Simulation summary

TiMo (C2/m) was studied in PBEsol, where its ΔE_f equals -0.1 eV atom⁻¹.
Within HSE06, MnMoP2 (P63/mmc) (remark: doubtful) is found to have a ΔE_f of -0.5 eV atom⁻¹.